DFT results

Crystal & Symmetry & System & Method & Remark & Result \\
\hline
ordered In0.25Ga0.75N & Pmm2 & substitutional carbon impurity at the nitrogen site (next to 2 Ga and 2 In), substitution level 1/16 & DFT-PBEsol & - & total spin magnetic moment of the cell 0.960 Bohr magnetons; largest single-site spin moment (m_max) 0.317 Bohr magnetons \\
Li2RhGa & F-43m & - & DFT-HSE06 & - & calculated energy gap 0.00 eV \\
Cd3S2Te & P3m1 & (11-20) surface, 8.5 Å film & HISS+SOC & - & calculated energy gap 2.40 eV \\
B1 InAs & - & substitutional silver impurity at the indium site, substitution level 1/16 & DFT-PBEsol & doubtful & substitution energy E_sub 0.73 eV \\